Calculated properties

3C-SiC, Mn_Si, 3C polytype, charge 0, spin 3/2, about Cs symmetry, nucleus: Mn with 4 C at 1.97 to 1.99 Å, part of the defect and with the most spin by HSE06 (remark: not checked against measurements) → CQ(⁵⁵Mn) -93.2 MHz, asymmetry parameter η 0.24
wurtzite GaN, Si_Ga–Mn_Ga center, charge +1, spin 2, about Cs symmetry, nucleus: Mn with 4 N at 1.94 to 2.09 Å, part of the defect and with the most spin by PBEsol on HSE06 geometries (remark: not checked against measurements) → CQ(⁵⁵Mn) 36.4 MHz
HfSiO4 (I41/amd), Mn on Hf's site, charge 0, spin 3/2, about C2v symmetry, nucleus: Mn with 6 O at 1.91 to 2.11 Å, part of the defect and with the most spin by r2SCAN on HSE06 geometries (remark: not checked against measurements) → CQ(⁵⁵Mn) -35.3 MHz
hexagonal La2O3 (P-3m1), Mn_La, charge 0, spin 2, about C1 symmetry, nucleus: Mn with 4 O at 1.89 to 1.93 Å, part of the defect and with the most spin by DD-PBE0 on HSE06 geometries (remark: not checked against measurements) → CQ(⁵⁵Mn) 72.4 MHz
Ge-I, Mn_i, at the measured lattice, charge +1, spin 2, about C3v symmetry, nucleus: Mn with 10 Ge at 2.46 to 2.89 Å, part of the defect and with the most spin by r2SCAN on HSE06 geometries (remark: not checked against measurements) → CQ(⁵⁵Mn) -42.9 MHz